Calculated properties

PET-OMat-S (machine-learned potential) gives trigonal cesium mercury scandium chloride CsHgScCl6 in #149 an E_f of -1.79 eV atom⁻¹. r²SCAN predicts that monoclinic hafnium zirconium platinum sulfide HfZrPtS6 in #8 (remark: doubtful: it includes the strain energy of another functional's geometry) has an E_f of -1.31 eV atom⁻¹. RPA@r2SCAN gives tetragonal intermetallic Hf3PdNi2 in #123 an E_f of -0.46 eV atom⁻¹. MACE-MPA-0 (machine-learned potential) gives tetragonal intermetallic Ni5Pt3 in #119 an E_f of -0.07 eV atom⁻¹. r²SCAN gives tetragonal calcium lanthanum iron silicide CaLaFe4Si4 in #123 an E_f of -0.33 eV atom⁻¹. r²SCAN gives rhombohedral copper silicide Cu6Si in #166 an E_f of -0.01 eV atom⁻¹. MACE-MPA-0 (machine-learned potential) gives Cd3Zn2S5 in I-4m2 an E_f of -0.70 eV atom⁻¹. DFT-LDA gives CsHgN3O6 in R3 (remark: doubtful: it includes the strain energy of another functional's geometry) an E_f of -0.94 eV atom⁻¹.